{"formula": "Ni2Hf4SbP", "sg": "Pm, No. 6", "xc": "r²SCAN", "mean Bader basin volume V_Bader of Hf [Å³]": 14.9, "mean Bader basin volume V_Bader of Ni [Å³]": 17.8, "mean Bader basin volume V_Bader of Sb [Å³]": 25.5, "mean Bader basin volume V_Bader of P [Å³]": 20.1}
{"formula": "Sc2AgS4", "sg": "Fd-3m, No. 227", "xc": "r²SCAN", "mean Bader basin volume V_Bader of Ag [Å³]": 21.4, "mean Bader basin volume V_Bader of Sc [Å³]": 10.1, "mean Bader basin volume V_Bader of S [Å³]": 27.7}
{"formula": "Rh4LaB", "sg": "P6/mmm, No. 191", "xc": "r²SCAN", "mean Bader basin volume V_Bader of La [Å³]": 19.5, "mean Bader basin volume V_Bader of Rh [Å³]": 16.8, "mean Bader basin volume V_Bader of B [Å³]": 7.1}
{"formula": "C13H9Cu2N3O4", "sg": "Pc", "xc": "r2SCAN+rVV10", "mean Bader basin volume V_Bader of Cu [Å³]": 16.4, "mean Bader basin volume V_Bader of C [Å³]": 9.6, "mean Bader basin volume V_Bader of O [Å³]": 15.8, "mean Bader basin volume V_Bader of N [Å³]": 14.9, "mean Bader basin volume V_Bader of H [Å³]": 5.2}
{"formula": "hexagonal praseodymium(III) hydroxide", "xc": "r²SCAN", "mean Bader basin volume V_Bader of Pr [Å³]": 16.1, "mean Bader basin volume V_Bader of O [Å³]": 14.4, "mean Bader basin volume V_Bader of H [Å³]": 3.2}
{"formula": "Ca5SiO12P2", "sg": "P2_12_12_1, No. 19", "xc": "r²SCAN", "mean Bader basin volume V_Bader of Ca [Å³]": 12.0, "mean Bader basin volume V_Bader of Si [Å³]": 2.8, "mean Bader basin volume V_Bader of P [Å³]": 2.8, "mean Bader basin volume V_Bader of O [Å³]": 15.9}
{"formula": "Eu3BiO7", "sg": "P-1", "xc": "r²SCAN", "mean Bader basin volume V_Bader of Eu [Å³]": 15.3, "mean Bader basin volume V_Bader of Bi [Å³]": 13.0, "mean Bader basin volume V_Bader of O [Å³]": 14.4}
{"formula": "Sc4MnAl3", "sg": "Pmmm", "xc": "r²SCAN", "mean Bader basin volume V_Bader of Sc [Å³]": 12.7, "mean Bader basin volume V_Bader of Mn [Å³]": 24.4, "mean Bader basin volume V_Bader of Al [Å³]": 26.5}
{"formula": "Cu2SrGeSi", "sg": "I4mm, No. 107", "xc": "r²SCAN", "mean Bader basin volume V_Bader of Sr [Å³]": 17.4, "mean Bader basin volume V_Bader of Cu [Å³]": 15.4, "mean Bader basin volume V_Bader of Ge [Å³]": 21.5, "mean Bader basin volume V_Bader of Si [Å³]": 19.5}
{"formula": "(NH4)4HgBr6", "sg": "P4/mnc", "xc": "r2SCAN+rVV10", "mean Bader basin volume V_Bader of N [Å³]": 14.9, "mean Bader basin volume V_Bader of H [Å³]": 3.0, "mean Bader basin volume V_Bader of Hg [Å³]": 23.0, "mean Bader basin volume V_Bader of Br [Å³]": 37.7}
{"formula": "La6Zn2N", "sg": "P21/c", "xc": "r²SCAN", "mean Bader basin volume V_Bader of La [Å³]": 30.4, "mean Bader basin volume V_Bader of Zn [Å³]": 32.9, "mean Bader basin volume V_Bader of N [Å³]": 14.9}
{"formula": "Zn5Au4Ti", "sg": "P4/mmm, No. 123", "xc": "r²SCAN", "mean Bader basin volume V_Bader of Ti [Å³]": 12.6, "mean Bader basin volume V_Bader of Au [Å³]": 19.8, "mean Bader basin volume V_Bader of Zn [Å³]": 12.9}
{"formula": "Mg4CuGa5", "sg": "I4", "xc": "r²SCAN", "mean Bader basin volume V_Bader of Mg [Å³]": 7.6, "mean Bader basin volume V_Bader of Cu [Å³]": 20.6, "mean Bader basin volume V_Bader of Ga [Å³]": 28.1}
{"formula": "BiBr11", "sg": "P-1, No. 2", "xc": "r2SCAN+rVV10", "mean Bader basin volume V_Bader of Bi [Å³]": 23.9, "mean Bader basin volume V_Bader of Br [Å³]": 35.8}
{"formula": "AuNiSc2C", "sg": "P4/mmm, No. 123", "xc": "r²SCAN", "mean Bader basin volume V_Bader of Sc [Å³]": 10.4, "mean Bader basin volume V_Bader of Ni [Å³]": 14.4, "mean Bader basin volume V_Bader of Au [Å³]": 28.6, "mean Bader basin volume V_Bader of C [Å³]": 12.8}
{"formula": "BiGa5Mg6", "sg": "Cmmm, No. 65", "xc": "r²SCAN", "mean Bader basin volume V_Bader of Mg [Å³]": 7.1, "mean Bader basin volume V_Bader of Ga [Å³]": 31.0, "mean Bader basin volume V_Bader of Bi [Å³]": 41.3}
{"formula": "Nb5AmK4O15", "sg": "C2/m, No. 12", "xc": "r²SCAN", "mean Bader basin volume V_Bader of K [Å³]": 15.7, "mean Bader basin volume V_Bader of Am [Å³]": 18.8, "mean Bader basin volume V_Bader of Nb [Å³]": 9.2, "mean Bader basin volume V_Bader of O [Å³]": 12.9}
{"formula": "Cu2RuO5", "sg": "C2/m", "xc": "r2SCAN+U", "mean Bader basin volume V_Bader of Cu [Å³]": 9.8, "mean Bader basin volume V_Bader of Ru [Å³]": 12.5, "mean Bader basin volume V_Bader of O [Å³]": 14.4}
{"formula": "AcOAt", "sg": "P4/nmm, No. 129", "xc": "r2SCAN+rVV10", "mean Bader basin volume V_Bader of Ac [Å³]": 23.8, "mean Bader basin volume V_Bader of O [Å³]": 14.6, "mean Bader basin volume V_Bader of At [Å³]": 50.4}
{"formula": "Tl3Rh2Ca2", "sg": "C2/m, No. 12", "xc": "r²SCAN", "mean Bader basin volume V_Bader of Ca [Å³]": 14.7, "mean Bader basin volume V_Bader of Rh [Å³]": 25.1, "mean Bader basin volume V_Bader of Tl [Å³]": 27.2}
{"formula": "Rh2Cr", "sg": "P6_3/mmc, No. 194", "xc": "r²SCAN", "mean Bader basin volume V_Bader of Cr [Å³]": 10.3, "mean Bader basin volume V_Bader of Rh [Å³]": 15.1}
{"formula": "BiAg5O4", "sg": "P2_1/c, No. 14", "xc": "r²SCAN", "mean Bader basin volume V_Bader of Ag [Å³]": 19.6, "mean Bader basin volume V_Bader of Bi [Å³]": 18.4, "mean Bader basin volume V_Bader of O [Å³]": 12.1}
{"formula": "RhLiRb2Cl6", "sg": "P-3m1, No. 164", "xc": "r2SCAN+rVV10", "mean Bader basin volume V_Bader of Rb [Å³]": 27.4, "mean Bader basin volume V_Bader of Li [Å³]": 3.4, "mean Bader basin volume V_Bader of Rh [Å³]": 13.1, "mean Bader basin volume V_Bader of Cl [Å³]": 28.7}
{"formula": "Cu2CaO4", "sg": "Pbcm, No. 57", "xc": "r²SCAN", "mean Bader basin volume V_Bader of Ca [Å³]": 11.2, "mean Bader basin volume V_Bader of Cu [Å³]": 9.7, "mean Bader basin volume V_Bader of O [Å³]": 12.3}
{"formula": "calcium carbonate", "sg": "P321, No. 150", "xc": "r²SCAN", "mean Bader basin volume V_Bader of Ca [Å³]": 12.1, "mean Bader basin volume V_Bader of C [Å³]": 3.3, "mean Bader basin volume V_Bader of O [Å³]": 15.4}
{"formula": "TmAgPb", "sg": "P-62m", "xc": "r²SCAN", "mean Bader basin volume V_Bader of Tm [Å³]": 17.9, "mean Bader basin volume V_Bader of Ag [Å³]": 22.6, "mean Bader basin volume V_Bader of Pb [Å³]": 30.9}
{"formula": "Fe7Co4Ga", "sg": "P-1", "xc": "r²SCAN", "mean Bader basin volume V_Bader of Fe [Å³]": 11.4, "mean Bader basin volume V_Bader of Co [Å³]": 11.9, "mean Bader basin volume V_Bader of Ga [Å³]": 12.8}
{"formula": "U3Np2P2", "sg": "C2/m", "xc": "r²SCAN", "mean Bader basin volume V_Bader of U [Å³]": 20.5, "mean Bader basin volume V_Bader of Np [Å³]": 19.0, "mean Bader basin volume V_Bader of P [Å³]": 19.3}
{"formula": "In2RbCsI8", "sg": "R-3, No. 148", "xc": "r2SCAN+rVV10", "mean Bader basin volume V_Bader of Cs [Å³]": 44.5, "mean Bader basin volume V_Bader of Rb [Å³]": 31.4, "mean Bader basin volume V_Bader of In [Å³]": 21.7, "mean Bader basin volume V_Bader of I [Å³]": 56.2}
{"formula": "Ni2YEuGe4", "sg": "Amm2, No. 38", "xc": "r²SCAN", "mean Bader basin volume V_Bader of Eu [Å³]": 18.6, "mean Bader basin volume V_Bader of Y [Å³]": 15.9, "mean Bader basin volume V_Bader of Ni [Å³]": 14.5, "mean Bader basin volume V_Bader of Ge [Å³]": 20.4}
{"formula": "Al2Ni9As", "sg": "P4/mmm, No. 123", "xc": "r²SCAN", "mean Bader basin volume V_Bader of Ni [Å³]": 12.0, "mean Bader basin volume V_Bader of Al [Å³]": 5.0, "mean Bader basin volume V_Bader of As [Å³]": 13.8}
{"formula": "Mg2Ag3SbO6", "sg": "P3_112, No. 151", "xc": "r²SCAN", "mean Bader basin volume V_Bader of Ag [Å³]": 19.0, "mean Bader basin volume V_Bader of Mg [Å³]": 4.6, "mean Bader basin volume V_Bader of Sb [Å³]": 9.0, "mean Bader basin volume V_Bader of O [Å³]": 13.3}